DFT results

With HSE06-D3(BJ)//r2SCAN+rVV10, we obtain for the reaction BuSH → SBu* + H* (by S-H scission, opening one of the surface's Si-Ge bonds; BuSH = butanethiol) on Si0.5Ge0.5(100), with OH on each dimer's Si and H on its Ge, on alternate sides of the row (1.22 nm² periodic slab model) (remark: r2SCAN+rVV10 missed its lab check on barriers; one random arrangement of the alloy) an energy barrier with respect to the adsorbed state of 1.26 eV and an ETS relative to the separated reactants of 0.52 eV.

With rev-vdW-DF2//r2SCAN+rVV10, we obtain for the reaction SiH3CH3(g) → SiH2CH3* + H* (dissociative adsorption) at two neighbouring rebonded atoms at a step's foot (bare Si and bare Si) on otherwise H-passivated Si(001)-2×1 surface with rebonded SB steps (4.73 nm² simulation cell) (remark: r2SCAN+rVV10 missed its lab check on barriers; the saddle may be that of another motion) an activation energy with respect to the adsorbed reactant of 0.09 eV, an ETS relative to separated reactants of -0.44 eV, a reverse reaction barrier of 2.08 eV and an energetic span δE, max(Ej − Ei) with state j after state i of 0.09 eV.

With ωB97M-V//r2SCAN+rVV10, we obtain for the reaction O-H* + Si(OH)(OtBu)3 → O-Si(OH)(OtBu)2* + tBuOH (Si(OH)(OtBu)3 = tris(tert-butoxy)(hydroxy)silane) on methyl-functionalized amorphous SiO2 (model of SiOCH) with 2.8 Si-CH3/nm² and 1.4 OH/nm² (1.45 nm² periodic slab model) (remark: r2SCAN+rVV10 missed its lab check on barriers; one patch of a glass that a learned potential made; the slab may have a lower form) an energy barrier with respect to the adsorbed state of 1.19 eV and an ETS relative to the separated reactants of 0.05 eV.

Calculations on the reaction O-H* + HfCp(NMe2)3 → O-Hf(NMe2)3* + CpH (HfCp(NMe2)3 = (cyclopentadienyl)tris(dimethylamido)hafnium) on hydroxylated m-ZrO2(-111) with 4.5 × 10¹⁴ bridging OH/cm² (1.33 nm² periodic slab model) with HSE06-D3(BJ)//r2SCAN+rVV10 (remark: r2SCAN+rVV10 missed its lab check on barriers; a lower, reacted state exists; includes a rearrangement of the surface; other bonds change too) yield an energy barrier with respect to the adsorbed state of 0.63 eV.

Calculations on the reaction MoCl5 → MoCl4* + Cl* on a-MoO3 surface (4.1 OH nm⁻²) representing the native oxide of molybdenum (1.46 nm² periodic slab model) with optB88-vdW//r2SCAN+rVV10 (remark: r2SCAN+rVV10 missed its lab check on barriers; from a constrained structure, not a true saddle; one patch of a glass that a learned potential made) yield an energy barrier with respect to the adsorbed state of 0.32 eV and an ETS relative to the separated reactants of -0.88 eV.

Calculations on the reaction P=O + HF → P(F)-OH of one molecule with one P=O bond in P2O5-SiO2 glass with an atomic ratio Si:P of 8:1 (model composition Si32P4O74) (at the bond site of the lowest-energy saddle point identified) with PBE0-D3(BJ) on r2SCAN+rVV10 geometries (remark: barely checked against measurements; the glass is a bond-switching model; probably about 0.2 eV too low, to judge by coupled cluster on molecules) yield an activation energy Ea from the lowest-energy pre-reaction state at the bond of 0.64 eV.

With r2SCAN+rVV10, we obtain for the reaction N-H* + Hf(NEtMe)4 → N-Hf(NEtMe)3* + HNEtMe (Hf(NEtMe)4 = tetrakis(ethylmethylamido)hafnium) on a-Si2N2O surface with 1.7 NH2 nm⁻², 3.4 OH nm⁻² and 3.4 NH nm⁻² (1.18 nm² periodic slab model) (remark: this method missed its lab check on barriers; crowded by its periodic images; its edge-sharing tetrahedra may be unusually reactive; one patch of a glass that a learned potential made; the slab has a lower form) an energy barrier with respect to the adsorbed state of 0.33 eV and an ETS relative to the separated reactants of -1.02 eV.

With optB88-vdW//r2SCAN+rVV10, we obtain for the reaction MoOF4 → MoOF3* + F* on amorphous TiO2 with 4.1 OH per nm² (1.46 nm² cell) (remark: r2SCAN+rVV10 missed its lab check on barriers; a lower path may exist; one patch of a glass that a learned potential made) an energy barrier with respect to the adsorbed state of 0.62 eV and an ETS relative to the separated reactants of -0.67 eV.

With HSE06-D3(BJ)//r2SCAN+rVV10, we obtain for the reaction O-H* + MoOCl4 → O-MoOCl3* + HCl on 4H-SiC(0001) with 1 ML of OH (one atop each surface Si) (0.98 nm² periodic slab model) (remark: r2SCAN+rVV10 missed its lab check on barriers; a higher saddle may lie on the way; an electron probably moves on adsorption; its electronic state is in doubt; on the hexagonally stacked one of this polytype's two terraces) an energy barrier with respect to the adsorbed state of 1.18 eV.

Calculations on the etch step HF(g) → F (on 1 Al) + H (on 1 Al and 2 Ni) (HF breaking its H-F bond) on bare NiAl(110) surface (in-plane supercell area: 0.92 nm2) with rev-vdW-DF2//r2SCAN+rVV10 (remark: not checked against measurements) yield a reaction barrier with respect to the adsorbed reactant of 0.11 eV, a transition state energy with respect to the separated reactants of -0.11 eV, an Ea,rev of 1.24 eV and a highest overall barrier between any state and a later state on the energy profile of 0.11 eV.

Calculations on the ligand transfer F* + TiCl4 → Cl* + TiFCl3, which hands Cl to a top Zn atom (originally bonded to 5 F) on ZnF2(110) (1.65 nm² cell) with HSE06-D3(BJ)//r2SCAN+rVV10 (remark: r2SCAN+rVV10 missed its lab check on barriers; a lower path may exist; the saddle may be that of another motion) yield an activation energy from an intermediate of 1.31 eV, a transition state energy with respect to the separated reactants of -0.67 eV, a reverse barrier from an intermediate of 1.00 eV and an overall activation barrier including product desorption (maximum energy increase from any state to a subsequent one) of 1.58 eV.

With r2SCAN+rVV10, we obtain for the reaction Zr(NMe2)4 → Zr(NMe2)3* + NMe2* (Zr(NMe2)4 = tetrakis(dimethylamido)zirconium) on clean molybdenum (110) surface (1.12 nm² periodic slab model) (remark: this method missed its lab check on barriers; a higher saddle may lie on the way; crowded by its periodic images) an energy barrier with respect to the adsorbed state of 0.45 eV.